DFT results

[DFT (r2SCAN)] a-InGaZnO4 obtained at a quenching rate of 270 K ps⁻¹, O atom (bonded to 2 In and 1 Ga; to 2 In, 1 Ga and 1 Zn without the defect; 2.10 Å from the defect) at interstitial H (charge +1; as a hydroxyl; nearest metals Zn at 2.5 Å, Ga at 2.6 Å, In at 2.6 Å, Zn at 2.9 Å and In at 3.1 Å) (remark: not checked against measurements; a learned potential made the glass; without the cell's charged background, about 0.2 eV higher per unit of positive charge; with the core hole its sign may differ): initial-state O 1s binding-energy shift (relative to its element's mean in the defect-free film) = 0.20 eV, initial-state O 1s binding-energy shift (relative to the same atom without the defect) = -0.24 eV
[r2SCAN+rVV10] SiO2 (amorphous), one HF molecule, bottleneck geometry for a single cell: centre to nearest atom of the empty glass 2.19 Å, ring composition 9 Si and 9 O, shortest guest–glass separation H···O 1.76 Å (remark: a learned potential made the glass): length of the hop over the barrier = 4.6 Å, largest net move of an atom of the glass in the hop over the barrier = 0.1 Å, barrier of that single hop from its shallower side (at coarser settings) = 0.45 eV, barrier of that single hop from its deeper side (at coarser settings) = 0.60 eV
[r2SCAN+rVV10] a-HfO2 slab with 6.7 surface OH per nm², HfCl4 adsorbed on a full inhibitor layer of (dimethylamino)trimethylsilane (bound by SiMe3(NMe2) + H* → SiC3H9* + C2H7N; 2.5 per nm²), slab cell with a surface area of 1.19 nm² (remark: not checked against measurements; one patch of a glass that a learned potential made): molecular adsorption energy (negative if bound) = -1.27 eV
[PBEsol on HSE06 geometries] silicon (Si), As-Pt pair (AsSi–PtSi), charge 0, spin 1/2, about Cs symmetry, nucleus: Si with 1 Pt at 2.31 Å and 3 Si at 2.33 to 2.39 Å, 2.31 Å from the atom with the most spin: net spin on the atom (in its Voronoi cell) = 0.021 electrons